| crystal | space group | system | method | result |
|---|---|---|---|---|
| ZrTi3O8 | No. 21 | uniaxial strain ε = +2% along [001] | MACE-MPA-0 (machine-learned potential) | energy relative to the unstrained cell 2.627 meV/atom; uniaxial stress, positive in tension 3.345 GPa |
| B2 CoGa | Pm-3m | -1.2% uniaxial strain along [110] | PET-OMAD-S (machine-learned potential) | energy relative to the unstrained cell 0.586 meV/atom; uniaxial stress, positive in tension -1.193 GPa |
| FeCoPtNi | No. 47 | +1.6% biaxial strain parallel to (010) | EAM (force field) | energy relative to the unstrained cell 1.857 meV/atom; mean in-plane stress, positive in tension 1.441 GPa |
| PZT 50/50 (Pb2ZrTiO6) | No. 160 | -0.8% biaxial strain parallel to (0001) | CHGNet 0.3.0 (machine-learned potential) | energy relative to the unstrained cell 1.120 meV/atom; mean in-plane stress, positive in tension -1.623 GPa |
| Ga2AlB2N5 | Imm2 | -3.6% biaxial strain in the (001) plane | rVV10 | energy relative to the unstrained cell 32.62 meV/atom; mean in-plane stress, positive in tension -16.84 GPa |
| Pt10AuAlP2 | No. 47 | +2.25% biaxial strain parallel to (001) | DFT-PBE | energy relative to the unstrained cell 8.042 meV/atom; mean in-plane stress, positive in tension 3.312 GPa |
| Ga3AlN4 | P3m1 | +0.8% uniaxial strain along [0001] | LAK | energy relative to the unstrained cell 0.777 meV/atom; uniaxial stress, positive in tension 2.943 GPa |
| RhPt | R-3m | -4.5% biaxial strain in the (10-10) plane, other dimensions held | SevenNet-l3i5 (machine-learned potential) | energy relative to the unstrained cell 135.2 meV/atom; mean in-plane stress, positive in tension -36.95 GPa |
| Nb8As3P5 | No. 8 | +1% biaxial strain parallel to (001) | PET-OMat-S (machine-learned potential) | energy relative to the unstrained cell 2.946 meV/atom; mean in-plane stress, positive in tension 2.695 GPa |
| InAlN2 | No. 160 | uniaxial strain ε = +0.8% along [0001] | PET-OMAD-S (machine-learned potential) | energy relative to the unstrained cell 0.741 meV/atom; uniaxial stress, positive in tension 2.327 GPa |
| InGaPAs | No. 25 | +1.5% equibiaxial strain in (001), other strain components zero | DFT-PBE | energy relative to the unstrained cell 4.200 meV/atom; mean in-plane stress, positive in tension 1.810 GPa |
| InAl3N4 | No. 8 | uniaxial strain ε = +1% along [001] | PBE+D3(BJ) | energy relative to the unstrained cell 0.915 meV/atom; uniaxial stress, positive in tension 2.515 GPa |